Simulation summary

compound  symmetry  system  functional  remark  isotropic ²⁹Si hyperfine coupling a [MHz]  axial ²⁹Si hyperfine coupling b (A∥ = a + 2b) [MHz]
4H-SiC  -  defect pair of O on the C site and Ti on the Si site, 4H polytype, charge +1, spin 1/2, on the hexagonal site of C and the quasi-cubic site of Si, about Cs symmetry, nucleus: Si with 3 C at 1.83 to 1.86 Å and 1 O at 1.92 Å, 3.04 Å from the atom with the most spin  PBEsol on HSE06 geometries  the isotropic part lacks core polarization  -11.2  0.49
β-Si3N4  P6_3/m  Os on the Si site, charge +2, spin 1, about Cs symmetry, nucleus: Si with 4 N at 1.71 to 1.79 Å, 3.1 Å from the atom with the most spin, mean of 2 alike  DD-PBE0 on HSE06 geometries  the ground state is unsure; the isotropic part lacks core polarization  -6.36  -0.97
Si  -  defect pair of substitutional Ga and interstitial Cr, charge 0, spin 5/2, about C3v symmetry, nucleus: Si with 4 Si at 2.32 to 2.42 Å and 1 Cr at 2.50 Å, 2.5 Å from the atom with the most spin, mean of 3 alike  DD-PBE0 on HSE06 geometries  the isotropic part lacks core polarization  7.79  0.86
HfSiO4  I41/amd  N on O's site next to N on O's site, charge +1, spin 1/2, about C1 symmetry, nucleus: Si with 3 O at 1.60 to 1.61 Å and 1 N at 1.78 Å, 1.78 Å from the atom with the most spin  r²SCAN on HSE06 geometries  a lower, rearranged state exists; the isotropic part lacks core polarization  23.3  -0.65